First-principles data

## amorphous-phase InGaZnO4, Zn atom (bonded to 4 O; 3.57 Å from the defect) at an O vacancy (charge 0; the missing O was bonded to 1 Ga and 2 Zn; nearest metals Zn at 1.8 Å, Zn at 2.4 Å, Ga at 3.5 Å, Zn at 3.6 Å and Zn at 3.6 Å)
r2SCAN meta-GGA results
remark: such values missed their lab check; a learned potential made the glass; it may ionize in a larger cell; includes a lasting rearrangement of the glass
quadrupole coupling C_Q of ⁶⁷Zn: 25.0 MHz
field-gradient asymmetry η: 0.80